First-principles data

r²SCAN+U gives rhombohedral Ni₂Mn₃O₈ (#166) a computed min. direct gap of 2.28 eV.

HSE06 gives tetragonal Cs₃YF₆ (#139) a computed min. direct gap of 7.32 eV.

HSE06+D3 predicts that orthorhombic S (#58) has a computed min. direct gap of 3.30 eV, a calculated density of 2.13 g/cm^3 and an energy above the lowest-energy combination of other phases of 12 meV per atom. In experiments on it, the density is 2.036 g/cm³ (S12 (orthorhombic)).

HSE06 predicts that HgGeS (P21/m) has a computed min. direct gap of 1.57 eV and a computed band-gap energy (incl. SOC) of 0.42 eV.